DFT results

compound, symmetry, system, theory, remark, result
CoNi5Cu4, P4/mmm, uniaxially strained by -2.4% along [100], PBEsol, -, volume 10.6 A^3/atom
WOBr2I2, P1, -, r2SCAN+rVV10, doubtful, hole conductivity effective mass (directional harmonic mean) 1.252 m_e
TaVPt8, Cmmm, same cell size and shape as ZrTaPt8, PBEsol, "doubtful: the average over energy may be far from the value at the Fermi level itself, and can even change the other way", density of states N(E) averaged over approximately EF ± 0.2 eV 1.216 states/eV per atom
MgHf2C, R3m, -, PBEsol, -, formation energy -0.50 eV atom⁻¹